monoclinic InGaZnO4 (indium gallium zinc oxide) (space group P2/m), Mg-on-Zn substitution next to an In monovacancy (Mg(Zn)–V(In)), cations ordered, In site, first shell of 6 O with mean distance 2.19 Å, m_tot = 1 μB at q = 0 and 2 μB at q = -1, metastable (not lowest-energy) state at q = 0 by HISS (remark: the same atoms are lower as another defect; may be a broken-symmetry spin state; the pair isn't bound at some charges; such values missed their lab check) => effective harmonic phonon energy of the q = 0 potential energy curve in the 0/-1 configuration coordinate diagram 21 meV, Franck–Condon shift d_FC in charge state -1, from the geometry of charge state 0 1.25 eV, dimensionless Huang–Rhys coupling constant S for the defect relaxing in charge state -1 from its charge 0 geometry 41, effective harmonic phonon energy of the q = -1 potential energy curve in the 0/-1 configuration coordinate diagram 26 meV, photoluminescence linewidth at 0 K for recombination of a conduction-band electron with the defect in charge state 0 0.50 eV